First-principles data

Calculations on NH4MnF3 [Pnma] with r2SCAN+U yield a volume of 8 Å³ per atom.
Calculations on the (311) surface of Na2Pd6P [Fm-3m] with r2SCAN meta-GGA yield a surface energy σ of 1.3 J m-2.
With Boltzmann equation in PET-MAD, on a structure that the potential relaxed and DFT didn't, we obtain for Sr3B2O6 [R-3c] (temperature: 300) a ratio of coherences' conductivity κC to total lattice thermal conductivity at 300 K (Boltzmann equation, machine-learned force field) of 41.14 %, a τ_4ph⁻¹/τ_tot⁻¹ for heat-carrying phonons at T = 300 K (machine-learned potential, Boltzmann equation) of 19.4 %, a mean free path above which phonons carry half of the heat at 300 K (Boltzmann transport, machine-learned potential) of 1.5 nm, a lattice contribution to the a-axis thermal conductivity at 300 K (MLFF + BTE) of 1.21 W/(m K), a κL along b at 300 K (BTE, MLIP) of 1.21 W/(m K) and a c-axis lattice thermal conductivity at 300 K from the Boltzmann transport equation with a machine-learned potential of 1.02 W/(m K).
Calculations on sulvanite Cu3NbTe4 with r2SCAN, of the electrons alone, at long wavelengths yield an index of refraction (n) of 3.066 and a Δn of 0.000.
With r2SCAN meta-GGA, we obtain for ZnInAlTe4 [I-4] a bulk modulus K of 31 GPa.
With r2SCAN meta-GGA, we obtain for CaTh4Bi5 (010) [Immm] a work function of 3.2 eV.
Calculations on Tc2Fe3Si [I41/amd] with r2SCAN meta-GGA yield a formation enthalpy of -0.1 eV atom⁻¹.
Calculations on Hf2Zn [I4/mmm] with r2SCAN, for the best-conducting or the mean polarisation (remark: above a zero of ε1 at 1.20 eV that is too damped to count) yield an Epl of the lowest plasmon mode (best-conducting or average polarization) of 15.47 eV.
With r2SCAN meta-GGA, we obtain for ZrNi2Zn3 [Imm2] (spin-orbit: if heavy) a phonon-limited resistivity at 300 K along the most conductive direction (r2SCAN, with any spin-orbit correction) of 28.70 micro-ohm cm, a ratio of worst-direction to best-direction resistivity in r2SCAN, after any SOC correction of 1.19, an electrical resistivity due to phonon scattering at 77 K in the Ziman approximation, using r2SCAN with any correction for spin-orbit interaction of 5.38 micro-ohm cm, a relative temperature coefficient of the electron-phonon resistivity, d(ln ρ)/dT, at 300 K of 0.357 % per K, a Drude momentum relaxation time of electrons at 300 K in r2SCAN, with any spin-orbit coupling correction included of 25.9 fs and a Drude plasma frequency from r2SCAN, SOC-corrected where applicable of 2.44 eV.
With Boltzmann equation in r2SCAN, we obtain for Ti3Sn7O20 [Cmmm] a fraction of the phonon thermal conductivity carried by interband tunneling at 300 K (r2SCAN BTE) of 5.13 %, a max/min LTC anisotropy at 300 K (DFT-r2SCAN + BTE) of 1.28, a minimum over directions of the lattice thermal conductivity κl at 300 K from r2SCAN Boltzmann transport of 14.60 W/(m K), a mean fractional phonon linewidth ⟨Γ/ω⟩ at T = 300 K from r²SCAN of 1.5 % and a κl,avg (300 K, phonon BTE, r2SCAN) of 16.27 W/(m K).
With r2SCAN meta-GGA, we obtain for Sc6TeSe2 (11-1) [P21/c] a work function of 3.5 eV.
Calculations on InAlSeS2 [Cc] (start: r²SCAN, carriers: electrons) with G₀W₀@r2SCAN yield an electron effective mass m* from single-shot GW along the axis of smallest mass of 0.25 m₀, a G₀W₀ conduction-band effective mass in the heavy-mass direction of 0.32 m₀, a G0W0 electron density-of-states effective mass of 0.28 m₀, an assured m*_DOS,e (G₀W₀) of 0.28 m₀, a Nv*K* (electrons, G_0W_0) of 1 and an assured Fermi surface complexity factor for electrons from G0W0 of 1.
Calculations on CuIn2AsTe2 [I-4m2] with Boltzmann equation in r2SCAN+rVV10 yield a fraction of the phonon thermal conductivity carried by interband tunneling at 300 K (r2SCAN BTE) of 0.89 %, a max/min LTC anisotropy at 300 K (DFT-r2SCAN + BTE) of 1.48, a minimum over directions of the lattice thermal conductivity κl at 300 K from r2SCAN Boltzmann transport of 6.61 W/(m K), a r2SCAN Boltzmann-equation mean phonon linewidth relative to frequency at 300 K of 1.36 %, a κl,avg (300 K, phonon BTE, r2SCAN) of 8.74 W/(m K) and an average lattice thermal conductivity at 300 K for a grain size of 20 nm (r2SCAN+rVV10) of 2.09 W/(m K).
Calculations on TaRu2 (001) [Pnma] with r2SCAN+rVV10 yield a work function of 4.5 eV.
Calculations on MgNiBr4 [C2/m] (carriers: electrons) with HSE06 hybrid DFT (remark: without spin-orbit coupling) yield a minimum eigenvalue of the electron effective mass tensor at the HSE06 level of 1.33 m₀, an assured electron density-of-states effective mass (HSE06) of 4.52 m₀, a HSE06 Fermi surface complexity factor for electrons of 5.4, an assured HSE06 conduction-band complexity factor of 1.1, a HSE06 minimum direct CB1–CB2 splitting near the CBM of 0.01 eV and a minimum vertical separation between the two lowest conduction bands near the CBM (HSE06, up to 5 eV) of 0.01 eV.
With r2SCAN+rVV10, we obtain for NdTa3O9 [P21/m] a bulk modulus K of 221 GPa.